Simulation summary

When Hg substituting for In (HgIn) (site 1 of 2) in Cu2ZnIn2S5 (P1, #1) (site fraction 1/8) is calculated with AM05 (remark: doubtful: it includes the strain energy of another functional's geometry), the substitution energy is 1.26 eV.
When Ga substituting for Sn (GaSn) (next to 8 In and 4 Sn) in In4Sn5 (I4/mmm, #139) (site fraction 1/15) is calculated with vdW-DF-cx (remark: doubtful: it includes the strain energy of another functional's geometry), the substitution energy is 0.16 eV.